{"compound": "Fe3Ni2", "space_group": "C2/m", "system": "(100) surface, 17.0 Å film", "method": "AM05", "remark": "doubtful: it includes the strain energy of another functional's geometry", "surface formation energy [J m⁻²]": 2.9}
{"compound": "zinc-blende GaP", "space_group": "No. 216", "system": "(110) surface, thickness t = 11.5 Å", "expt.": "surface energy 0.94 J/m² ((110) face, fracture energy, fracture experiments)", "method": "LAK", "remark": "doubtful: it includes the strain energy of another functional's geometry", "surface formation energy [J m⁻²]": 0.9}
{"compound": "EuCd2As2", "space_group": "No. 164", "system": "(0001) surface, thickness t = 14.5 Å", "method": "SevenNet-l3i5 (machine-learned potential)", "surface formation energy [J m⁻²]": 0.4}
{"compound": "HfMoC", "space_group": "P3m1", "system": "(11-20) surface, 6.3 Å film", "method": "PBEsol", "remark": "doubtful: it includes the strain energy of another functional's geometry", "surface formation energy [J m⁻²]": 3.0}